Simulation summary

At the LAK on r²SCAN geometries level, a Zn atom (bonded to 3 O; to 4 O without the defect; 1.99 Å from the defect) at an O vacancy (charge 0; the missing O was bonded to 2 Ga and 1 Zn; nearest metals Ga at 1.6 Å, Ga at 1.6 Å, Zn at 2.0 Å, Zn at 3.8 Å and In at 3.8 Å) in InGaZnO₄ (amorphous) (remark: such values missed their lab check; a learned potential made the glass) shows a C_Q(⁶⁷Zn) of -36.9 MHz. At the r²SCAN level, a Zn atom (bonded to 4 O; to 5 O without the defect; 3.63 Å from the defect) at an O vacancy holding two H (charge +2; as one H on metal and a hydroxyl; the missing O was bonded to 1 In, 2 Ga and 1 Zn; nearest metals Ga at 1.7 Å, Ga at 2.2 Å, In at 2.4 Å, Zn at 2.5 Å and Zn at 3.6 Å) in amorphous In-Ga-Zn oxide (In:Ga:Zn = 1:2:1) (remark: such values missed their lab check; a learned potential made the glass; the sign means little, as η is near 1) shows a C_Q(⁶⁷Zn) of 31.3 MHz and an asymmetry η_Q of the quadrupole coupling tensor of 0.95. According to LAK on r²SCAN geometries, a Zn atom (bonded to 4 O at 1.97 to 2.06 Å) in amorphous In-Ga-Zn oxide (In:Ga:Zn = 1:1:4) (defect-free, quenched sample 2) (remark: such values missed their lab check; a learned potential made the glass) has a C_Q(⁶⁷Zn) of -18.2 MHz. At the LAK on r²SCAN geometries level, a Zn atom (with a share of the trapped electrons; neighbours O at 1.98, 2.06, 2.09 and 2.22 Å; nearest metal In at 2.55 Å; 2.3 Å from the defect) at an O vacancy holding one H (charge -1; as H on metal; the missing O was bonded to 2 In, 1 Ga and 1 Zn; nearest metals Ga at 2.0 Å, In at 2.2 Å, In at 2.2 Å, Zn at 2.3 Å and In at 3.4 Å) in amorphous indium gallium zinc oxide with an atomic ratio of In:Ga:Zn = 5:1:3 (remark: such values missed their lab check; a learned potential made the glass; it may ionize in a larger cell; metals trap two of the electrons, and in HSE06 such forms are almost never as stable as charge +1) shows a C_Q(⁶⁷Zn) of -8.3 MHz and an asymmetry η_Q of the quadrupole coupling tensor of 0.24. At the r²SCAN level, a Zn atom (bonded to 4 O at 1.92 to 2.08 Å) (the higher in coupling of 2 such) in amorphous oxide of Ga and Zn in the atomic ratio 5:1 (defect-free quenched configuration #2) (remark: such values missed their lab check; a learned potential made the glass) shows a C_Q(⁶⁷Zn) of 21.6 MHz and an asymmetry η_Q of the quadrupole coupling tensor of 0.89. At the r²SCAN level, a Zn atom (bonded to 4 O; to 5 O without the defect; 2.58 Å from the defect) at an O vacancy holding one H (charge +1; as H on metal; the missing O was bonded to 2 In and 2 Zn; nearest metals Zn at 1.8 Å, In at 2.2 Å, Zn at 2.6 Å, In at 3.1 Å and Ga at 3.1 Å) in amorphous indium gallium zinc oxide with an atomic ratio of In:Ga:Zn = 3:1:1 (remark: such values missed their lab check; a learned potential made the glass) shows a C_Q(⁶⁷Zn) of 10.9 MHz and an asymmetry η_Q of the quadrupole coupling tensor of 0.34. According to LAK on r²SCAN geometries, a Zn atom (bonded to 5 O at 1.90 to 2.35 Å) in amorphous indium gallium zinc oxide with an atomic ratio of In:Ga:Zn = 3:1:2 (defect-free quenched configuration #3) (remark: such values missed their lab check; a learned potential made the glass) has a C_Q(⁶⁷Zn) of -28.2 MHz. According to HSE06 on r²SCAN geometries, a Zn atom (bonded to 4 O at 1.90 to 2.10 Å) in amorphous In-Ga-Zn oxide (In:Ga:Zn = 2:1:2) (defect-free, quenched sample 3) (remark: such values missed their lab check; a learned potential made the glass) has a C_Q(⁶⁷Zn) of -25.2 MHz.